DFT results

Ba$_{3}$EuI$_{8}$ in I4/mmm
functional: r2SCAN+SOC
magnetocrystalline anisotropy constant: -0.0019 MJ/m³
E$_{MCA}$: -0.0065 meV per magnetic atom